DFT results

RbBrCl2 [R-3m] by LDA -> ΔE_f -1.3 eV per atom [experiment: RbBrCl2 (phase not stated): formation enthalpy = -116.2 kcal/mol, or -1.26 eV/atom (298 K)]
tetragonal lanthanum copper gold germanide LaCuAuGe₂ [I4̄m2] by r²SCAN+rVV10 -> ΔE_f -0.6 eV per atom
tetragonal Ag₂TlBSe₄ [I4̄] by r²SCAN+rVV10 (remark: doubtful: it includes the strain energy of another functional's geometry) -> ΔE_f -0.2 eV per atom
rhombohedral magnesium lead tin sulfide MgPb₃SnS₅ [R3m] by HSE06 -> ΔE_f -0.7 eV per atom
trigonal intermetallic MgScTi [P3m1] by HSE06 -> ΔE_f 0.1 eV per atom
hexagonal rubidium silver sulfide RbAgS [P6₃/mmc] by PBEsol -> ΔE_f -0.7 eV per atom
Ba2SrZnS4 [P2/m] by r²SCAN+SOC -> ΔE_f -1.8 eV per atom
trigonal ordered AgGaS₀.₅Te₁.₅ [P3m1] by BEEF-vdW -> ΔE_f -0.1 eV per atom